Computed values

According to r2SCAN, an O atom (bonded to 2 In and 1 Ga; 3.77 Å from the defect) at an O vacancy holding one H (charge -1; as H on metal; the missing O was bonded to 2 Ga and 1 Zn; nearest metals Zn at 1.6 Å, Ga at 1.8 Å, Ga at 1.9 Å, Zn at 3.2 Å and In at 3.3 Å) in amorphous InGaZnO$_{4}$ (a-InGaZnO$_{4}$) (remark: such values missed their lab check; a learned potential made the glass; it may ionize in a larger cell; metals trap two of the electrons, and in HSE06 such forms are almost never as stable as charge +1) has a quadrupole coupling C_Q of ¹⁷O of 5.06 MHz and a field-gradient asymmetry η of 0.46.